Calculated properties

r2SCAN on r2SCAN+rVV10 geometries predicts that a surface Cu atom (bonded to 9 Cu, and to Zn of the adsorbate; level with the adsorbate-free surface's top heavy atom; one of 3 alike) beside the adsorbed product of the step ZnEt* → Zn* + Et* (earlier: ZnEt2 dissociates at its bond to Et) on bare Cu(111) surface (θ = 1.14 nm⁻²) (remark: the product may have lower forms) has a Q_Bader of Cu (ground state) of -0.07 e and a q_Bader(Cu) with the core hole (hole charge included) of 0.42 e.